Task: estimate the ωB97M-V/SMD//B3LYP-D4 result for the SiGe cluster model GeH2(SiH3)-SiH3 in the intermediate state of its Ge–Si bond-breaking reaction with F⁻ in water (1 further explicit water, etchant at 1 mol/L, direct path with no adduct; at this point: with the bond broken and a new group on the center).
Answer: charge of the central Ge in Knizia's intrinsic atomic orbital scheme 0.69 e and IAO partial charge of the leaving silicon atom -0.29 e

Q: What does ωB97M-V/SMD//B3LYP-D4 give for the second intermediate in the aqueous oxidation of the Ge-Si bond of Ge(SiH3)3-SiH3 (a cluster model of SiGe) by H2O2 with NH3 (3 further explicit waters, etchant at 1 mol/L, its parts already together, multistep oxidation; at this point: with the bond broken and nothing in its place)?
A: The charge of the central Ge in Knizia's intrinsic atomic orbital scheme is -0.62 e and the IAO partial charge of the leaving silicon atom is 1.01 e.